Calculated properties

We ran r²SCAN, harmonic on purple plague (AuAl2) (Fm-3m) (element: Al) and found that its root-mean-square displacement of Al along one axis at 298 K by r2SCAN is 0.085 Å.